With ωB97M-V//ωB97X-D3(BJ), we obtain for the insertion reaction WF₆ + SiCl₂ → W(SiCl₂F)F₅ in the gas phase a transmission coefficient κ (Eckart tunneling, highest TS, 100 °C) of 1, a transmission coefficient κ (Eckart tunneling, highest TS, 200 °C) of 1, a transmission coefficient κ (Eckart tunneling, highest TS, 300 °C) of 1 and a transmission coefficient κ (Eckart tunneling, highest TS, 400 °C) of 1.
Calculations on a free-standing (011) film of 6 cation layers cut from polar orthorhombic (Pca21) Hf0.5Zr0.5O2 (polar axis c, Hf and Zr in alternate planes, bare) with PBEsol on r2SCAN+rVV10 geometries (remark: not checked against measurements; includes the effect of the field from its faces' net charge; it may have no barrier to the lower form; only metastable) yield a surface excess energy per unit area relative to the parent crystal, averaged over both sides of 1.751 J/m² and a relative energy ΔE referenced to monoclinic P21/c bulk of 737.8 meV per cation.
Calculations on a bromine-on-selenium substitution (Br(Se)) in As₂Se₃ in C2/m (on the 4i site with 3 As neighbours at a mean 2.62 Å) with DD-RSH-CAM yield a nearest-neighbour distance d_NN of Br (neighbour: As), charge +1 of 2.69 angstrom, a Br off-site displacement, q = +1 of 0.06 angstrom, a nearest-neighbour distance d_NN of Br (neighbour: As), charge -1 of 2.55 angstrom and a Br off-site displacement, q = -1 of 0.44 angstrom.
Calculations on a struck Si lattice atom in Si₃N₄ (β-Si3N4 structure, bonded to 4 N, 182-atom cell at 0 K, kicked about 3° off [-1010], 55° from pointing at a bonded neighbour, on a line that passes 0.9 Å from the N atom 3.2 Å ahead, one trajectory after a recoil of 74 eV) with r2SCAN molecular dynamics yield an instantaneous KE of the primary recoil (t = 3.5 fs) of 66.01 eV, an instantaneous KE of the primary recoil (t = 5.05 fs) of 61.73 eV, an instantaneous KE of the primary recoil (t = 7.2 fs) of 55.82 eV, an instantaneous KE of the primary recoil (t = 11.25 fs) of 32.81 eV, an instantaneous KE of the primary recoil (t = 16.58 fs) of 19.67 eV and an instantaneous KE of the primary recoil (t = 24.35 fs) of 15.09 eV.